First-principles data

TM predicts that K3Cd2F7 (space group I4/mmm) (on the lattice of K3Zn2F7) has a computed smallest direct gap of 5.077 eV.
evGW@r2SCAN gives InOBr (space group Pmmn, orthorhombic) (with the lattice vectors of TlOBr) a computed smallest direct gap of 4.386 eV.